## MgInF5 (C2/c)
DFT-r2SCAN results
κ_L along the highest-κ direction at 300 K (r2SCAN, BTE): 4.37 W m⁻¹ K⁻¹

## Ho2RuZn3(01-12) surface (R-3m)
DFT-r2SCAN results
E_vac − E_F: 3.3 eV